{"formula": "IrB3", "sg": "P-6m2, hexagonal", "xc": "r²SCAN", "lattice constant a [Å]": 2.917, "lattice constant c [Å]": 4.614, "density [g/cm³]": 10.97, "mean distance to the nearest neighbour [Å]": 1.825}
{"formula": "pyroxene-type BiGaO3", "case": "[001] axis strained uniaxially by +2.4%", "xc": "r2SCAN+D4", "energy relative to the unstrained cell [meV/atom]": 1.751, "uniaxial stress, positive in tension [GPa]": 1.704}
{"formula": "Pb3MgSnS5", "sg": "R3m, rhombohedral", "xc": "LDA", "volume [Å³ per atom]": 23}
{"formula": "Ba2ReH7", "sg": "Cm, monoclinic", "xc": "r²SCAN", "volume [Å³ per atom]": 14}
{"formula": "Ti4AlAsN2", "sg": "P-6m2, hexagonal", "xc": "PBEsol", "bulk modulus [GPa]": 172}
{"formula": "zincblende aluminum antimonide", "case": "(001) in-plane biaxial strain of -3.6%, no out-of-plane cell relaxation", "xc": "r²SCAN", "lowest optical phonon at the zone centre (negative if imaginary) [cm⁻¹]": 340.3}
{"formula": "SrCaS2", "sg": "R-3m, rhombohedral", "xc": "PET-MAD-S 1.6 (machine-learned potential)", "bulk modulus [GPa]": 56}
{"formula": "Cd5HgTe6", "sg": "P31m", "xc": "PBEsol", "elastic Debye temperature [K]": 153.4}
{"formula": "Y5SbBi4", "sg": "Immm, orthorhombic", "xc": "SevenNet-l3i5 (machine-learned potential)", "lowest optical phonon at the zone centre (negative if imaginary) [cm⁻¹]": 32.07}
{"formula": "IrRhIn2", "sg": "Fm-3m, cubic", "xc": "BEEF-vdW", "lowest optical phonon at the zone centre (negative if imaginary) [cm⁻¹]": 105.4}
{"formula": "TiCuB", "sg": "Cmcm, orthorhombic", "case": "(001) plane strained biaxially by -1.5%", "xc": "N12", "volume [Å³ per atom]": 11}
{"formula": "NbCd3", "sg": "Pm-3m, cubic", "xc": "HSE06", "calculated band gap [eV]": 0.0}